DFT results

- Hf3NbC2Si2 (space group No. 156), neutral Hf_{Nb} center, 32-atom cell: HSE06 DOS within ~0.4 eV of EF 0.321 states/eV per atom
- CaPb3Zr4O12 (space group No. 1), neutral V_{Zr} center (site 3 of 4), 40-atom cell: SCAN+rVV10 calculated energy gap between occupied and unoccupied states 1.781 eV
- WMo2Cr (space group No. 123): SevenNet-0 (machine-learned potential) softest optical mode frequency at q = 0 (negative if unstable) 88.01 cm^-1
- RuCuAl4 (space group No. 123), (101) face, 10.0 Å film: LDA (remark: doubtful: the k-mesh, or the interpolation on it, may be too coarse) DOS within ~0.2 eV of EF 0.491 states/eV per atom
- Mg4La3 (space group No. 139), neutral V_{La} center (next to 8 La and 4 Mg), 35-atom cell, La-rich: r²SCAN formation enthalpy 1.38 eV
- Sc3PdAg3O8 (space group C2/m), neutral Sc vacancy (site 2 of 2), 30-atom cell: OFR2 net μ_spin per cell 3 μB, largest local magnetic moment (spin contribution) 0.550 μB
- CuNi5Se8 (space group No. 216): LDA DOS within ~0.4 eV of EF 0.617 states/eV per atom
- AlGeP (space group No. 156): HSE06 calculated largest Eg near the Fermi energy 1.335 eV, calculated energy gap between occupied and unoccupied states 1.335 eV
- BaLa2O4 (space group No. 63), neutral V_{La} center, 28-atom cell: r²SCAN+D3(BJ) net μ_spin per cell 3 μB, largest local magnetic moment (spin contribution) 0.559 μB
- Ir3Zn2Ga (space group No. 65), (010) face, 19.1 Å film: LDA DOS within ~0.2 eV of EF 0.566 states/eV per atom
- Sc2Ag3 (space group No. 139): HSE06 calculated energy band gap 0.00 eV
- PbCd4Te5 (space group No. 44), (100) face, 4.6 Å film: HSE12 calculated energy band gap 2.93 eV
- Ba2WInO6 (space group No. 225), La_{Ba} center, 1 in 8: HSE06 (remark: doubtful: it includes the strain energy of another functional's geometry) substitution energy E_sub 0.59 eV
- BaLaZn2Si2 (space group P-3m1): HISS DOS within ~0.4 eV of EF 0.414 states/eV per atom
- Ba3MoO6 (space group C2/m), (010) surface, 12.1 Å film: HSE06 avg. NN distance rNN 2.117 Å, extent of the slab's atomic coordinates along the surface normal 11.46 Å, closest atom–atom distance 1.761 Å
- La5YAg4 (space group No. 123), (101) face, 11.0 Å film: r²SCAN E_surf 1.00 J/m^2